Simulation summary

amorphous oxide with a metal composition of In:Ga:Zn = 4:2:3, Zn atom (bonded to 4 O; to 5 O without the defect; 2.40 Å from the defect) at an O vacancy (charge 0; the missing O was bonded to 3 In and 1 Zn; nearest metals In at 1.7 Å, In at 2.1 Å, Zn at 2.4 Å, In at 2.7 Å and Zn at 3.1 Å) by r²SCAN (remark: such values missed their lab check; a learned potential made the glass; it may ionize in a larger cell) => quadrupole coupling C_Q of ⁶⁷Zn 37.5 MHz, field-gradient asymmetry η 0.55
a-InGaZnO$_4$ cooled at a rate of 3 × 10¹² K/s, Zn atom (bonded to 4 O and 1 H; to 4 O without the defect; 1.85 Å from the defect) at an O vacancy holding two H (charge 0; as two H on metals; the missing O was bonded to 3 Ga; nearest metals Ga at 1.6 Å, Ga at 2.1 Å, Ga at 2.8 Å, Ga at 2.9 Å and Zn at 3.3 Å) by LAK on r2SCAN geometries (remark: such values missed their lab check; a learned potential made the glass; includes a lasting rearrangement of the glass; the sign means little, as η is near 1) => quadrupole coupling C_Q of ⁶⁷Zn -14.4 MHz
amorphous gallium-zinc oxide (1:2 Ga:Zn), Zn atom (bonded to 5 O; 2.93 Å from the defect) at interstitial H (charge +1; as a hydroxyl; nearest metals Ga at 2.4 Å, Zn at 2.4 Å, Zn at 2.4 Å, Zn at 2.7 Å and Zn at 2.9 Å) by LAK on r2SCAN geometries (remark: such values missed their lab check; a learned potential made the glass; includes a lasting rearrangement of the glass) => quadrupole coupling C_Q of ⁶⁷Zn -29.4 MHz
amorphous oxide with a metal composition of In:Ga:Zn = 2:1:1, Zn atom (bonded to 4 O at 1.90 to 2.00 Å), defect-free, quenched sample 1 by r2SCAN with semicore states (remark: such values missed their lab check; a learned potential made the glass) => quadrupole coupling C_Q of ⁶⁷Zn 13.7 MHz
amorphous oxide with a metal composition of In:Ga:Zn = 2:2:1, Zn atom (bonded to 4 O; 3.67 Å from the defect) at interstitial H (charge -1; as H on metal; nearest metals Zn at 1.6 Å, In at 2.3 Å, In at 2.6 Å, Ga at 3.4 Å and In at 3.6 Å) by r²SCAN (remark: such values missed their lab check; a learned potential made the glass; usually not the lowest form at this charge) => quadrupole coupling C_Q of ⁶⁷Zn 30.4 MHz, field-gradient asymmetry η 0.66
amorphous indium-zinc oxide (1:3 In:Zn), Zn atom (bonded to 4 O at 1.88 to 2.02 Å), defect-free, quenched sample 1 by LAK on r2SCAN geometries (remark: such values missed their lab check; a learned potential made the glass) => quadrupole coupling C_Q of ⁶⁷Zn -15.4 MHz
amorphous oxide with a metal composition of In:Ga:Zn = 4:1:1, Zn atom (bonded to 4 O; 2.58 Å from the defect) at interstitial H (charge +1; as a hydroxyl; nearest metals In at 2.3 Å, In at 2.6 Å, Zn at 2.6 Å, In at 2.6 Å and In at 2.8 Å) by r²SCAN (remark: such values missed their lab check; a learned potential made the glass) => quadrupole coupling C_Q of ⁶⁷Zn -27.8 MHz, field-gradient asymmetry η 0.61
amorphous oxide with a metal composition of In:Ga:Zn = 1:1:2, Zn atom (bonded to 4 O at 1.93 to 2.06 Å), defect-free, quenched sample 5 by r²SCAN (remark: such values missed their lab check; a learned potential made the glass) => quadrupole coupling C_Q of ⁶⁷Zn 16.8 MHz, field-gradient asymmetry η 0.43
amorphous indium-zinc oxide (1:1 In:Zn), Zn atom (bonded to 4 O; 3.34 Å from the defect) at an O vacancy holding one H (charge +1; as H on metal; the missing O was bonded to 4 In; nearest metals In at 2.1 Å, In at 2.2 Å, In at 2.2 Å, In at 2.4 Å and Zn at 3.5 Å) by r²SCAN (remark: such values missed their lab check; a learned potential made the glass) => quadrupole coupling C_Q of ⁶⁷Zn 24.3 MHz, field-gradient asymmetry η 0.24
amorphous oxide with a metal composition of In:Ga:Zn = 1:3:6, Zn atom (bonded to 4 O at 1.93 to 2.08 Å), defect-free, quenched sample 4 by r²SCAN (remark: such values missed their lab check; a learned potential made the glass) => quadrupole coupling C_Q of ⁶⁷Zn 18.8 MHz, field-gradient asymmetry η 0.15
amorphous oxide with a metal composition of In:Ga:Zn = 1:1:4, Zn atom (bonded to 4 O; 3.93 Å from the defect) at an O vacancy (charge 0; the missing O was bonded to 1 Ga and 2 Zn; nearest metals Ga at 1.5 Å, Zn at 1.7 Å, Zn at 1.7 Å, Zn at 3.4 Å and Zn at 3.4 Å) by r²SCAN (remark: such values missed their lab check; a learned potential made the glass) => quadrupole coupling C_Q of ⁶⁷Zn -19.2 MHz, field-gradient asymmetry η 0.69
amorphous gallium-zinc oxide (1:5 Ga:Zn), Zn atom (bonded to 5 O; 3.87 Å from the defect) at an O vacancy (charge +2; the missing O was bonded to 1 Ga and 2 Zn; nearest metals Zn at 2.3 Å, Zn at 2.6 Å, Zn at 2.7 Å, Zn at 2.7 Å and Ga at 3.1 Å) by r²SCAN (remark: such values missed their lab check; a learned potential made the glass; includes a lasting rearrangement of the glass) => quadrupole coupling C_Q of ⁶⁷Zn 15.7 MHz, field-gradient asymmetry η 0.67
amorphous oxide with a metal composition of In:Ga:Zn = 2:1:2, Zn atom (bonded to 3 O; 3.65 Å from the defect) at interstitial H (charge +1; as a hydroxyl; nearest metals In at 2.6 Å, Zn at 2.7 Å, In at 2.7 Å, In at 2.7 Å and In at 2.8 Å) by LAK on r2SCAN geometries (remark: such values missed their lab check; a learned potential made the glass) => quadrupole coupling C_Q of ⁶⁷Zn 56.0 MHz
amorphous oxide with a metal composition of In:Ga:Zn = 3:1:2, Zn atom (bonded to 6 O; to 4 O without the defect; 2.42 Å from the defect) at interstitial H (charge +1; as a hydroxyl; nearest metals Zn at 2.4 Å, In at 2.5 Å, Ga at 2.6 Å, Ga at 2.9 Å and In at 2.9 Å) by HSE06 on r2SCAN geometries (remark: such values missed their lab check; a learned potential made the glass; includes a lasting rearrangement of the glass; the sign means little, as η is near 1) => quadrupole coupling C_Q of ⁶⁷Zn -18.4 MHz